We ran a mean-field microkinetic model on RPBE//rev-vdW-DF2 (worse than guessing on published processes) on AB-type thermal ALD of Rh on Rh(111) (A = Rh(CO)2(EtCp), B = O₂) (doses: 10 Pa for 2 s then 100 Pa for 10 s, with 5 s purges) (remark: this model missed its lab check; the model has no sink for the precursor's carbon, so any that stays limits growth; unlimited, CVD-like growth from an endless supply of gas, with solid C favoured; the outcome rests on a by-product's vapour pressure, which is very unsure) and found that its net areal density of Rh atoms added per cycle at 400 °C is 910 atoms/nm².